monoclinic (P21/c) Hf0.5Zr0.5O2 with Ti on 6.25% of the cation sites, clamped to the polar phase's (111) plane at +2% biaxial strain, in its own lowest orientation, one quasi-random Hf15Zr15Ti2O64 cell by DFT-LDA (remark: not checked against measurements) → ⟨ε^S⟩, static relative permittivity 20.9, static permittivity normal to the film at fixed strain, with its long axis at about 55° to the film's normal, its twofold axis at about 55° to the film's normal and the normal within its obtuse angle 21.6, ε<sub>∞</sub> (mean) 5.45, smallest principal value of ε<sub>r</sub>^S (static) 17.0, middle principal static relative permittivity at fixed strain 22.4, highest principal static relative permittivity at constant strain 23.4
perovskite-phase SrTiO<sub>3</sub> with 1 calcium substituted for titanium and 1 oxygen vacancy for every 8 formula units, most stable configuration found, fully relaxed, P1 symmetry, pseudocubic a ≤ b ≤ c, clamped single-domain values at 0 K by DFT (PBEsol) (remark: the same calculation in r2SCAN+rVV10 missed its lab check; a very soft mode makes the permittivity uncertain along one axis; the cell is polar, so this may be a frozen ferroelectric's response; omits the quantum motion that keeps real SrTiO3 non-polar) → mean static dielectric constant ε<sub>0</sub> 92.0, a-axis static dielectric constant 65.2, static dielectric constant along b 140, c-axis static dielectric constant 71.1
gallium-doped Hf<sub>0.5</sub>Zr<sub>0.5</sub>O<sub>2</sub>, monoclinic P21/c polymorph, 12.5% cation-site substitution, 3.12% of O sites vacant as compensation, zero stress, one Hf<sub>14</sub>Zr<sub>14</sub>Ga<sub>4</sub>O<sub>62</sub> special quasirandom structure (SQS) by HSE06 hybrid DFT → ⟨ε^S⟩, static relative permittivity 17.8, smallest principal value of ε<sub>r</sub>^S (static) 15.9, middle principal static relative permittivity at fixed strain 17.8, highest principal static relative permittivity at constant strain 19.6
Pca2₁ HfO<sub>2</sub> with 6.25% Si on the cation sites, (001) film, 0% epitaxial strain, one Hf<sub>30</sub>Si<sub>2</sub>O<sub>64</sub> SQS supercell by r2SCAN meta-GGA (remark: not checked against measurements) → ⟨ε^S⟩, static relative permittivity 24.4, ε<sub>⊥</sub> (static, normal to the film plane, fixed strain) 27.3, ε<sub>∞</sub> (mean) 4.61, static dielectric constant along the long a axis at fixed strain 18.7, ε<sub>b</sub> at fixed strain (static) 27.0, ε<sub>c</sub> at fixed strain (static, polar axis) 27.3
m-phase HfO<sub>2</sub> (P21/c) with a cerium content of 6.25% of all cations, polar-phase (111) in-plane lattice, ε<sub>∥</sub> = -1%, this phase in its lowest-energy epitaxial orientation, single quasirandom Hf<sub>30</sub>Ce<sub>2</sub>O<sub>64</sub> supercell by r2SCAN meta-GGA (remark: not checked against measurements; the monoclinic phase is strongly distorted) → ⟨ε^S⟩, static relative permittivity 26.0, ε<sub>zz</sub>(0) at fixed strain, z along the film normal, long axis ≈55° and twofold axis ≈55° from z, z within its acute angle 23.2, ε<sub>∞</sub> (mean) 4.67, smallest principal value of ε<sub>r</sub>^S (static) 16.2, middle principal static relative permittivity at fixed strain 23.7, highest principal static relative permittivity at constant strain 38.0
La,Ge-codoped t-ZrO<sub>2</sub> (P42/nmc) with 12.5% La and 6.25% Ge on the cation sublattice and 3.12% of O sites vacant for charge compensation, zero stress, one Zr<sub>26</sub>La<sub>4</sub>Ge<sub>2</sub>O<sub>62</sub> special quasirandom structure (SQS) by DFT (PBEsol) (remark: the same calculation in r2SCAN+rVV10 missed its lab check; the tetragonal cell is distorted, and is tetragonal only on average) → ⟨ε^S⟩, static relative permittivity 34.8, smallest principal value of ε<sub>r</sub>^S (static) 30.4, middle principal static relative permittivity at fixed strain 33.2, highest principal static relative permittivity at constant strain 40.9
gadolinium-doped Hf<sub>0.5</sub>Zr<sub>0.5</sub>O<sub>2</sub>, monoclinic P21/c polymorph, 12.5% cation-site substitution, 3.12% of O sites vacant as compensation, polar-phase (111) in-plane lattice, ε<sub>∥</sub> = +2%, this phase in its lowest-energy epitaxial orientation, single quasirandom Hf<sub>14</sub>Zr<sub>14</sub>Gd<sub>4</sub>O<sub>62</sub> supercell by DFT (PBEsol) (remark: not checked against measurements) → ⟨ε^S⟩, static relative permittivity 20.3, static permittivity normal to the film at fixed strain, with its long axis at about 55° to the film's normal, its twofold axis at about 55° to the film's normal and the normal within its obtuse angle 20.6, ε<sub>∞</sub> (mean) 5.13, smallest principal value of ε<sub>r</sub>^S (static) 17.5, middle principal static relative permittivity at fixed strain 21.0, highest principal static relative permittivity at constant strain 22.4
tetragonal (P42/nmc) phase of HfO<sub>2</sub> doped with Ca on 3.12% of cation sites, with 1.56% of the O sites vacant for charge compensation, polar-phase (111) in-plane lattice, ε<sub>∥</sub> = +2%, this phase in its lowest-energy epitaxial orientation, single quasirandom Hf<sub>31</sub>CaO<sub>63</sub> supercell by DFT-LDA (remark: the same calculation in r2SCAN+rVV10 missed its lab check; the tetragonal cell is distorted, and is tetragonal only on average; linear only in small fields) → ⟨ε^S⟩, static relative permittivity 29.3, out-of-plane static dielectric constant (constant strain, fourfold axis ~55° from the surface normal) 23.1, smallest principal value of ε<sub>r</sub>^S (static) 20.6, middle principal static relative permittivity at fixed strain 27.0, highest principal static relative permittivity at constant strain 40.2
tetragonal (P42/nmc) Hf<sub>0.5</sub>Zr<sub>0.5</sub>O<sub>2</sub> doped with V on 12.5% of the cation sites and charge-compensating vacancies on 3.12% of the cation sites, zero stress, one Zr<sub>14</sub>Hf<sub>13</sub>V<sub>4</sub>O<sub>64</sub> special quasirandom structure (SQS) by r2SCAN meta-GGA (remark: the same calculation in r2SCAN+rVV10 missed its lab check; the tetragonal cell is distorted, and is tetragonal only on average) → ⟨ε^S⟩, static relative permittivity 30.0, smallest principal value of ε<sub>r</sub>^S (static) 21.4, middle principal static relative permittivity at fixed strain 31.4, highest principal static relative permittivity at constant strain 37.0
m-phase Hf<sub>0.5</sub>Zr<sub>0.5</sub>O<sub>2</sub> (P21/c) with a tin content of 6.25% of all cations, polar-phase (001) in-plane lattice, ε<sub>∥</sub> = -2%, this phase in its lowest-energy epitaxial orientation, single quasirandom Hf<sub>15</sub>Zr<sub>15</sub>Sn<sub>2</sub>O<sub>64</sub> supercell by DFT-LDA (remark: not checked against measurements) → ⟨ε^S⟩, static relative permittivity 17.5, static permittivity normal to the film at fixed strain, with its long axis along the film's normal and its twofold axis in the film's plane 15.0, ε<sub>∞</sub> (mean) 5.16, smallest principal value of ε<sub>r</sub>^S (static) 14.7, middle principal static relative permittivity at fixed strain 18.3, highest principal static relative permittivity at constant strain 19.6
monoclinic P21/c HfO<sub>2</sub> co-doped with In (12.5%) and Nb (12.5%) on the cation sublattice, zero stress, one Hf<sub>24</sub>In<sub>4</sub>Nb<sub>4</sub>O<sub>64</sub> special quasirandom structure (SQS) by HSE06 hybrid DFT → ⟨ε^S⟩, static relative permittivity 18.9, smallest principal value of ε<sub>r</sub>^S (static) 15.3, middle principal static relative permittivity at fixed strain 19.8, highest principal static relative permittivity at constant strain 21.5
tetragonal (P42/nmc) HfO2 with Ce on 12.5% of the cation sites, with the dopants filling adjacent cation planes in turn, normal to the polar phase's b axis, stress-free, Hf28Ce4O64 cell by r²SCAN+rVV10 (remark: this method missed its lab check; functionals disagree widely) → ⟨ε^S⟩, static relative permittivity 77.7, smallest principal value of ε<sub>r</sub>^S (static) 19.9, middle principal static relative permittivity at fixed strain 96.2, highest principal static relative permittivity at constant strain 117.2
gadolinium and silicon co-doped monoclinic HfO<sub>2</sub> (P21/c) on 12.5% and 6.25% of cation sites respectively, with 3.12% of O sites vacant for charge compensation, zero stress, one Hf<sub>26</sub>Gd<sub>4</sub>Si<sub>2</sub>O<sub>62</sub> special quasirandom structure (SQS) by DFT (PBEsol) → ⟨ε^S⟩, static relative permittivity 17.5, smallest principal value of ε<sub>r</sub>^S (static) 15.0, middle principal static relative permittivity at fixed strain 17.9, highest principal static relative permittivity at constant strain 19.6
gadolinium-doped Hf<sub>0.25</sub>Zr<sub>0.75</sub>O<sub>2</sub>, monoclinic P21/c polymorph, 12.5% cation-site substitution, 3.12% of O sites vacant as compensation, zero stress, one Zr<sub>21</sub>Hf<sub>7</sub>Gd<sub>4</sub>O<sub>62</sub> special quasirandom structure (SQS) by DFT-LDA → ⟨ε^S⟩, static relative permittivity 18.7, smallest principal value of ε<sub>r</sub>^S (static) 16.1, middle principal static relative permittivity at fixed strain 19.3, highest principal static relative permittivity at constant strain 20.9
aluminum-doped Hf<sub>0.5</sub>Zr<sub>0.5</sub>O<sub>2</sub> in the polar Pca2_1 phase, Al on 6.25% of cation sites with compensating V_O on 1.56% of O sites, (001) film, 0% epitaxial strain, one Hf<sub>15</sub>Zr<sub>15</sub>Al<sub>2</sub>O<sub>63</sub> SQS supercell by DFT-LDA (remark: not checked against measurements) → ⟨ε^S⟩, static relative permittivity 24.9, ε<sub>⊥</sub> (static, normal to the film plane, fixed strain) 28.6, ε<sub>∞</sub> (mean) 5.22, static dielectric constant along the long a axis at fixed strain 20.6, ε<sub>b</sub> at fixed strain (static) 25.5, ε<sub>c</sub> at fixed strain (static, polar axis) 28.6
polar orthorhombic (Pca21) ZrO2 with Mg on 3.12% of the cation sites and compensating vacancies on 1.56% of the O sites, (001) film at +1% biaxial strain, one quasi-random Zr31MgO63 cell by DFT-LDA (remark: not checked against measurements) → ⟨ε^S⟩, static relative permittivity 25.3, ε<sub>⊥</sub> (static, normal to the film plane, fixed strain) 26.9, ε<sub>∞</sub> (mean) 5.41, static dielectric constant along the long a axis at fixed strain 21.6, ε<sub>b</sub> at fixed strain (static) 27.5, ε<sub>c</sub> at fixed strain (static, polar axis) 26.9